Compound & Symmetry & Theory & Result & observed \\
\hline
orthorhombic TiFeBiBaO$_{6}$ & No. 26 & r2SCAN+U & shear modulus 54 GPa; elastic modulus 137 GPa & - \\
Tl2MgNiAl14F48 & R3m & r2SCAN meta-GGA & mean atomic volume 14.0 Å3/atom & - \\
rhombohedral GaBiO$_{3}$(10$\bar{1}$4) surface & No. 161 & r2SCAN meta-GGA & E$_{surf}$ 0.99 J/m2 & - \\
trigonal SnSb$_{2}$ & No. 164 & GGA-PBEsol & mean atomic volume 28.3 Å3/atom & - \\
tetragonal AlInY$_{4}$Si$_{4}$(201) surface & No. 83 & r2SCAN meta-GGA & work function φ 3.79 eV & - \\
orthorhombic InNb$_{5}$TaSb & No. 25 & r2SCAN meta-GGA & K$_{0}$ 173 GPa & - \\
hexagonal MoTeSe & No. 186 & HSE06 with spin-orbit coupling & difference between the direct and fundamental band gaps (HSE06+SOC) 0.46 eV; HSE06 energy gap without minus with spin-orbit interaction 0.02 eV & - \\
tetragonal GeSi$_{3}$ & No. 122 & r2SCAN meta-GGA & K$_{0}$ 91 GPa & - \\
tetragonal lithium aluminium oxide & No. 122 & r2SCAN meta-GGA & density 2.72 g/cm3; energy relative to the most stable decomposition products 30 meV per atom; cohesive energy (E$_{coh}$) 5.65 eV atom⁻¹ & LiAlO2 (phase not stated): density = 2.554 g/cm³ \\
monoclinic Y$_{2}$Ba$_{2}$O$_{5}$ & No. 12 & r2SCAN meta-GGA & density 5.66 g/cm3; energy relative to the most stable decomposition products 56 meV per atom; cohesive energy (E$_{coh}$) 6.29 eV atom⁻¹ & - \\
hexagonal Mn$_{2}$SbTe(0001) surface & No. 187 & r2SCAN meta-GGA & work function φ 4.67 eV & - \\
orthorhombic Al$_{7}$Ni$_{6}$MgTb$_{2}$Si$_{2}$ & No. 65 & GGA-PBEsol & formation energy per atom -0.65 eV atom⁻¹ & - \\